1. 3C-silicon carbide, F interstitial (F$_\text{i}$), charge +1, no free-carrier scattering: HSE06 (partly with r2SCAN force constants) + T-matrix and Boltzmann transport (remark: the same calculation in r2SCAN missed its lab check on dopants that give free carriers; the defect's scattering is probably a little low; may not be converged in the phonon mesh; from a small supercell, whose images affect the defect strongly; rough, as an atom is too loosely held to be harmonic) κ$_{lat}$(300 K) at a defect concentration of 1×10¹⁷ cm⁻³ 540 W/(m·K), phonon heat conductivity for 1 × 10¹⁸ defects per cubic centimetre at room temperature 533 W/(m·K), k$_{L}$ (300 K, defect conc. 1e19 cm⁻³) 480 W/(m·K), κ$_{latt}$(300 K) at a defect concentration of 1×10²⁰ cm⁻³ 314 W/(m·K), lattice part of the thermal conductivity at room temperature with 1 × 10²¹ defects per cm³ 136 W/(m·K)
2. carbon (Fd$\bar{3}$m), substitutional Co dopant (Co$_\text{C}$), charge +1, no free-carrier scattering: PBEsol (partly with r2SCAN force constants) + T-matrix and Boltzmann transport (remark: the same calculation in r2SCAN missed its lab check on dopants that give free carriers; rough, as it's largely extrapolated to long waves; from a small supercell, whose images affect the defect strongly) lattice part of the thermal conductivity at room temperature with 1 × 10²¹ defects per cm³ 187 W/(m·K)
3. cubic indium(III) oxide, As-for-O substitution (As$_\text{O}$), charge +1, As relaxed off the site, no free-carrier scattering, 1e20 defects/cm³: PBEsol (partly with r2SCAN force constants) + T-matrix and Boltzmann transport (remark: the same calculation in r2SCAN missed its lab check on dopants that give free carriers) lattice thermal conductivity at room temperature with defect scattering from the mass difference only 12.5 W/(m·K)
4. alpha-Al2O3 (R-3c), Be on Al's site, charge +3, Be relaxed off the site, no free-carrier scattering, 1e20 defects/cm³, averaged over directions: PBEsol (partly with r2SCAN force constants) + T-matrix and Boltzmann transport (remark: the same calculation in r2SCAN missed its lab check on dopants that give free carriers; the defect's scattering is probably a little low) phonon thermal conductivity k$_{ph}$ at room temperature for a Casimir length of 20 nm 9.91 W/(m·K), phonon thermal conductivity k$_{ph}$ at room temperature for a Casimir length of 100 nm 15.3 W/(m·K), phonon thermal conductivity k$_{ph}$ at room temperature for a Casimir length of 1000 nm 22.2 W/(m·K)
5. boron nitride (F$\bar{4}$3m), Sb-for-B substitution (Sb$_\text{B}$), charge +1, 1 unpaired electron, no free-carrier scattering, 1e20 defects/cm³: r2SCAN + T-matrix and Boltzmann transport (remark: this method missed its lab check on dopants that give free carriers; leaves out scattering by the defect's spin or reorientation) lattice thermal conductivity at room temperature with defect scattering from the mass difference only 328 W/(m·K)
6. aluminum nitride, Ta-for-Al substitution (Ta$_\text{Al}$), neutral, 2 unpaired electrons, 1e20 defects/cm³, averaged over directions: PBEsol (partly with r2SCAN force constants) + T-matrix and Boltzmann transport (remark: the same calculation in r2SCAN missed its lab check; leaves out scattering by the defect's spin or reorientation) lattice thermal conductivity at room temperature with defect scattering from the mass difference only 113 W/(m·K), lattice thermal conductivity κ$_{L}$ at room temperature including only the force-constant perturbation of the defect 185 W/(m·K)
7. zinc-blende GeSi (F-43m), interstitial Cu, ordered model, charge +1, no free-carrier scattering, 1e20 defects/cm³: HSE06 (partly with r2SCAN force constants) + T-matrix and Boltzmann transport (remark: the same calculation in r2SCAN missed its lab check on dopants that give free carriers; the real, disordered material conducts heat much less well) κ$_{L}$ (300 K, massless defect, IFC perturbation only) 94.2 W/(m·K)
8. indium gallium zinc oxide (R3m), vacancy on the O sublattice, ordered model, (3 Ga + 1 Zn)-coordinated O site, charge +2, no free-carrier scattering, 1e20 defects/cm³: HSE06 (partly with r2SCAN force constants) + T-matrix and Boltzmann transport (remark: the same calculation in r2SCAN missed its lab check on dopants that give free carriers; the defect's scattering is probably a little low; the change in the bonds probably reaches beyond the atoms calculated; the real, disordered material conducts heat much less well; a lower structure may have been missed; this charge state may not be the stable one) lattice thermal conductivity perpendicular to the c axis at room temperature 22.0 W/(m·K), c-axis lattice thermal conductivity κ$_{L}$ at room temperature 17.3 W/(m·K)
9. gallium(III) nitride, W-for-Ga substitution (W$_\text{Ga}$), charge +3, no free-carrier scattering, 1e20 defects/cm³, averaged over directions: r2SCAN + T-matrix and Boltzmann transport (remark: this method missed its lab check on dopants that give free carriers; the defect's scattering is probably a little low) phonon thermal conductivity k$_{ph}$ at room temperature for a Casimir length of 20 nm 13.7 W/(m·K), phonon thermal conductivity k$_{ph}$ at room temperature for a Casimir length of 100 nm 25.7 W/(m·K), phonon thermal conductivity k$_{ph}$ at room temperature for a Casimir length of 1000 nm 45.9 W/(m·K)
10. β-silicon nitride, vacancy on the N sublattice, 2c (on the threefold axis) N site, charge +1, no free-carrier scattering, 1e20 defects/cm³: r2SCAN + T-matrix and Boltzmann transport (remark: this method missed its lab check on dopants that give free carriers; the defect's scattering is probably a little low; this method makes the pure crystal's conductivity far too high; a lower structure may have been missed; this charge state may not be the stable one) lattice thermal conductivity perpendicular to the c axis at room temperature 75.8 W/(m·K), c-axis lattice thermal conductivity κ$_{L}$ at room temperature 164 W/(m·K)
11. β-gallium(III) oxide (C2/m), Er-for-Ga substitution (Er$_\text{Ga}$), octahedral Ga site, neutral, 1e20 defects/cm³, axes b < c < a: HSE06 (partly with r2SCAN force constants) + T-matrix and Boltzmann transport (remark: the same calculation in r2SCAN missed its lab check) κ$_{ph}$ (∥ a, 300 K) 9.65 W/(m·K), κ$_{L}$ along b at room temperature 15.8 W/(m·K), lattice contribution to the thermal conductivity normal to both the a and b axes at room temperature 12.5 W/(m·K)
12. indium(III) phosphide, Sn-for-In substitution (Sn$_\text{In}$), charge +1, no free-carrier scattering, 1e20 defects/cm³: HSE06 (partly with r2SCAN force constants) + T-matrix and Boltzmann transport (remark: the same calculation in r2SCAN missed its lab check on dopants that give free carriers) lattice thermal conductivity at room temperature with defect scattering from the mass difference only 71.4 W/(m·K)
13. zinc(II) oxide: PBEsol (partly with r2SCAN force constants) + Boltzmann transport (3- and 4-phonon and isotope scattering) (remark: not checked against measurements) lattice thermal conductivity perpendicular to the c axis at room temperature 45.1 W/(m·K), c-axis lattice thermal conductivity κ$_{L}$ at room temperature 49.0 W/(m·K); vs measured: thermal conductivity = 54 W/(m K) (single crystal, along c, 300 K)
14. cubic BAs (F-43m), Ga on B's site, neutral, 1e20 defects/cm³: r2SCAN + T-matrix and Boltzmann transport (remark: this method missed its lab check) phonon thermal conductivity k$_{ph}$ at room temperature for a Casimir length of 20 nm 19.0 W/(m·K), phonon thermal conductivity k$_{ph}$ at room temperature for a Casimir length of 100 nm 52.2 W/(m·K), phonon thermal conductivity k$_{ph}$ at room temperature for a Casimir length of 1000 nm 107 W/(m·K)
15. zincblende aluminium phosphide (F$\bar{4}$3m), Mg-for-Al substitution (Mg$_\text{Al}$), charge -1, no free-carrier scattering, 1e20 defects/cm³: r2SCAN + T-matrix and Boltzmann transport (remark: this method missed its lab check on dopants that give free carriers; the defect's scattering is probably a little low) phonon thermal conductivity k$_{ph}$ at room temperature for a Casimir length of 20 nm 12.2 W/(m·K), phonon thermal conductivity k$_{ph}$ at room temperature for a Casimir length of 100 nm 27.4 W/(m·K), phonon thermal conductivity k$_{ph}$ at room temperature for a Casimir length of 1000 nm 51.9 W/(m·K)